Task: estimate the HSE12s result for neutral antisite arsenic on the phosphorus sublattice in rhombohedral ordered AlP0.5As0.5 [R-3m] (supercell of 32 atoms).
Answer: density of states N(E) averaged over approximately EF ± 0.4 eV 0.256 states/eV per atom

Task: estimate the HSE06 result for the neutral scandium vacancy in trigonal PtSc3Si2Zn3 [P31m] (supercell of 27 atoms).
Answer: density of states N(E) averaged over approximately EF ± 0.4 eV 0.322 states/eV per atom

Q: What does PBEsol give for the neutral silver vacancy (next to 3 Ag and 9 Au) in triclinic Ag4Au7Pd [P-1] (supercell of 24 atoms)?
A: The density of states N(E) averaged over approximately EF ± 0.4 eV is 0.298 states/eV per atom.

Q: What does optPBE-vdW give for tetragonal CuRu2Zn9 [P4/mmm]?
A: The density of states N(E) averaged over approximately EF ± 0.4 eV is 0.406 states/eV per atom.

Q: What does r2SCAN+SOC give for tin substituting for germanium (4-fold site) in orthorhombic AgGe3La2Zn4 [C222] (substituted fraction x = 1/9)?
A: The density of states N(E) averaged over approximately EF ± 0.4 eV is 0.256 states/eV per atom.

Q: What does r2SCAN+SOC give for silicon substituting for aluminum (10-fold site) in tetragonal Al8ScV4 [I4/mmm] (substituted fraction x = 1/16)?
A: The density of states N(E) averaged over approximately EF ± 0.4 eV is 0.577 states/eV per atom.

Q: What does r2SCAN+D3(BJ)-ATM give for iodine substituting for sulfur (site 6 of 7) in triclinic ordered NbWS3.5Se0.5 [P1] (substituted fraction x = 1/28)?
A: The density of states N(E) averaged over approximately EF ± 0.4 eV is 0.419 states/eV per atom.

Task: estimate the HSE06+D3(BJ) result for neutral antisite titanium on the molybdenum sublattice (site 3 of 3) in monoclinic Mo3S6Se2Ti [Pm] (supercell of 24 atoms).
Answer: density of states N(E) averaged over approximately EF ± 0.4 eV 0.367 states/eV per atom

Q: What does r2SCAN+SOC give for magnesium substituting for scandium in hexagonal NiScTi [P-62m] (substituted fraction x = 1/9)?
A: The density of states N(E) averaged over approximately EF ± 0.4 eV is 0.788 states/eV per atom.

Task: estimate the r2SCAN result for chlorine substituting for oxygen in tetragonal GeOSc [P4/nmm] (substituted fraction x = 1/8).
Answer: density of states N(E) averaged over approximately EF ± 0.4 eV 0.199 states/eV per atom

Q: What does PBEsol give for Au substituting for Pd in MnFe3PdNi [Pm] (1 in 6) (remark: doubtful: the cell isn't fully relaxed)?
A: The density of states N(E) averaged over approximately EF ± 0.4 eV is 1.038 states/eV per atom, the spin polarization near EF is -12.89 %, the cell spin magnetic moment is 33.33 Bohr magnetons and the largest local magnetic moment (spin contribution) is 2.542 Bohr magnetons.

Q: What does r2SCAN give for gold substituting for palladium in cubic Pd12W [Im-3] (substituted fraction x = 1/24)?
A: The density of states N(E) averaged over approximately EF ± 0.4 eV is 0.975 states/eV per atom.

Q: What does BEEF-vdW give for tetragonal Ir2LaMg4 [P4_2/mnm]?
A: The density of states N(E) averaged over approximately EF ± 0.4 eV is 0.415 states/eV per atom.

Q: What does r2SCAN give for scandium substituting for platinum in orthorhombic PtSi [Pnma] (substituted fraction x = 1/16)?
A: The density of states N(E) averaged over approximately EF ± 0.4 eV is 0.271 states/eV per atom.

Task: estimate the PBEsol result for monoclinic Bi2In2Sn [C2/m] (remark: doubtful).
Answer: density of states N(E) averaged over approximately EF ± 0.4 eV 0.457 states/eV per atom

Task: estimate the HSE06 result for hafnium substituting for lanthanum (next to 3 Pt) in tetragonal IrLa8Pt5 [I-4] (x_Hf = 6.25%).
Answer: density of states N(E) averaged over approximately EF ± 0.4 eV 0.626 states/eV per atom